First-principles data

* Pt5NiCu6(001) slab [No. 71], 11.4 Å thick film: HSE06 (remark: doubtful: it includes the strain energy of another functional's geometry) surface energy 1.36 J/m²
* CaMgBi(100) slab [No. 139], 6.8 Å thick film: LDA (remark: doubtful: it includes the strain energy of another functional's geometry) surface energy 0.95 J/m²
* RuRh3(0001) slab [No. 194], 6.5 Å thick film: r2SCAN surface energy 2.41 J/m²
* YPtPdIn(110) slab [No. 216], 7.1 Å thick film: r2SCAN surface energy 1.10 J/m²
* Ta2WMo8(001) slab [No. 12], 6.8 Å thick film: r2SCAN surface energy 3.53 J/m²
* potassium tetrafluoropalladate(II) (K2PdF4) [No. 12], (110) facet, 15.0 Å thick film: r2SCAN surface energy 0.34 J/m²
* BaPt2GeBi(010) slab [No. 11], 7.0 Å thick film: PBEsol surface energy 0.75 J/m²
* RbAgO2(100) slab [No. 63], 7.0 Å thick film: HISS (remark: doubtful: it includes the strain energy of another functional's geometry) surface energy 0.20 J/m²
* Mg2CdS2Se(100) slab [No. 36], 6.2 Å thick film: optB86b-vdW (remark: doubtful: it includes the strain energy of another functional's geometry) surface energy 0.70 J/m²
* CrRh4(110) slab [No. 87], 8.4 Å thick film: BLYP (remark: doubtful: it includes the strain energy of another functional's geometry) surface energy 1.92 J/m²
* RuZn4(110) slab [No. 87], 8.8 Å thick film: r2SCAN surface energy 1.13 J/m²
* Mg3YSc3(0001) slab [No. 176], 5.2 Å thick film: LDA (remark: doubtful: it includes the strain energy of another functional's geometry) surface energy 1.07 J/m²
* CoNiAs(110) slab [No. 216], 5.7 Å thick film: WC (remark: doubtful: it includes the strain energy of another functional's geometry) surface energy 1.70 J/m²
* Ag4CuS2(0001) slab [No. 166], 14.2 Å thick film: BEEF-vdW surface energy 0.19 J/m²
* Zr2TiNb2N5(110) slab [No. 107], 4.4 Å thick film: HSE06 (remark: doubtful: it includes the strain energy of another functional's geometry) surface energy 1.36 J/m²
* FeCoNi(001) slab [No. 62], 14.9 Å thick film: HSE06 (remark: doubtful: it includes the strain energy of another functional's geometry) surface energy 1.50 J/m²
* Y2LuScO6(001) slab [No. 14], 8.6 Å thick film: PBEsol surface energy 1.30 J/m²
* MgLa2SnO6(11-20) slab [No. 148], 5.7 Å thick film: r2SCAN surface energy 1.15 J/m²
* α-cristobalite SiO2 [P41212], (101) surface, 8.2 Å film: WC (remark: doubtful: it includes the strain energy of another functional's geometry) surface energy 0.96 J/m²; vs experiment: SiO2 (phase not stated): mean surface energy = 0.2577 J/m² (powder, filler surface in air, sum of dispersion and polar components, gravimetric wetting measurement)
* MgLaSn [I4/mmm], (100) surface, 4.5 Å film: PET-OMat-S (machine-learned potential) surface energy 0.87 J/m²
* TlCrOsO6(11-20) slab [No. 149], 5.1 Å thick film: PBEsol surface energy -0.07 J/m²
* BaRh2Zn(11-20) slab [No. 166], 4.4 Å thick film: PBEsol surface energy 1.21 J/m²
* B11 TiAg [P4/nmm], (101) surface, 5.4 Å film: r²SCAN+SOC (remark: doubtful: it includes the strain energy of another functional's geometry) surface energy 1.74 J/m²
* Pt2ZnGe2 [P-3m1], (11-20) surface, 8.6 Å film: PBEsol surface energy 0.88 J/m²